Simulation summary

Calculations on C10Br22 (space group P-1) with r2SCAN+D3(BJ) yield a distance from C to its farthest first-shell neighbor of 1.599 Å. Calculations on C$_9$H$_3$Cl$_2$NO$_2$S (space group C2/c) (at a pressure of 3 GPa) with HSE06+D3 yield a distance from C to its farthest first-shell neighbor of 1.413 Å and a volumetric change of -15.56 %.